Simulation summary

formula, symmetry, system, functional, volume [Å³/atom]
NbSi₃C₄, P3m1, -, MACE-MPA-0 (machine-learned potential), 11.6
Nb₂Mo₂CN₃, P2/m, uniaxially strained by +1% along [010], SevenNet-0 (machine-learned potential), 10.8